Computed values

crystal	symmetry	method	remark	ΔE_mix vs. F4̄3m HgS and F4̄3m ZnS [meV/atom]
HgZnS₂	P4̄m2	revPBE+D3	doubtful: it includes the strain energy of another functional's geometry	15.80